Calculated properties

1. adsorbed AlH3(N(CH3)3) on NiAl(100) with Al termination: rev-vdW-DF2 shortest Al-Al bond length at the adsorbate/surface interface 2.54 Å, d(Al_ads–Ni_surf), shortest 2.92 Å, d(H_ads–Al_surf), shortest 1.70 Å, Al–N bond length in the adsorbate 2.08 Å, d_max(C-N) within the adsorbate 1.49 Å, d_max(Al-H) within the adsorbate 1.84 Å
2. AlH3(N(CH3)3) adsorbed on Al-terminated D023-ZrAl3(110): rev-vdW-DF2 (remark: some starts fell apart, so it may be short-lived) shortest Al-Al bond length at the adsorbate/surface interface 2.72 Å, d(Al_ads–Zr_surf), shortest 2.82 Å, d(H_ads–Al_surf), shortest 1.70 Å, Al–N bond length in the adsorbate 2.11 Å, C–N bond length in the adsorbate 1.49 Å, d_max(Al-H) within the adsorbate 1.99 Å
3. AlH(CH3) on Al-terminated Al3Ta(110) with 8.6 preadsorbed CH3O per nm², 1.4 nm² cell: rev-vdW-DF2 (remark: the surface itself rearranges; the layer rearranges into a lower form than its reference; an adsorbed state may be short-lived; the layer has a lower arrangement that the search missed) shortest Al-Al bond length at the adsorbate/surface interface 2.64 Å, d(Al_ads–Ta_surf), shortest 2.64 Å, d(H_ads–Al_surf), shortest 1.69 Å, Al–C bond length in the adsorbate 2.02 Å, C–H bond length in the adsorbate 1.10 Å, Al–H bond length in the adsorbate 1.95 Å
4. AlCl3 adsorbed on Al-terminated θ-CuAl2(001) precovered with 2.2 hexafluoroacetylacetonate groups per square nanometre, 1.83 nm² cell, hfac: hexafluoroacetylacetonate: rev-vdW-DF2 (remark: the layer rearranges into a lower form than its reference; the search may have missed a lower arrangement of the layer) shortest Al-Al bond length at the adsorbate/surface interface 2.59 Å, d(Cl_ads–Al_surf), shortest 2.29 Å, d_max(Al-Cl) within the adsorbate 2.31 Å
5. Al(CH3)2* on Al/Co-terminated CoAl(110) precovered with 14.3 Al*/nm², 0.91 nm² cell: rev-vdW-DF2 (remark: an adsorbed state may be short-lived) shortest Al-Al bond length at the adsorbate/surface interface 2.75 Å, Al–C bond length in the adsorbate 1.98 Å, C–H bond length in the adsorbate 1.10 Å